Calculated properties

GaN (gallium nitride), Al–vacancy defect pair (AlGa–VGa), charge -1, spin 1, about C1 symmetry, nucleus: Ga with 4 N at 1.92 to 1.96 Å, 1.92 Å from the atom with the most spin, the 3rd highest in isotropic coupling's size of 3 such by HSE06 (remark: the isotropic part lacks core polarization) => gallium-69 hyperfine parameter along the principal axis of weakest coupling -48.6 MHz, middle principal value of A(⁶⁹Ga) by magnitude -50.2 MHz, ⁶⁹Ga principal hyperfine coupling constant (largest in magnitude) -50.8 MHz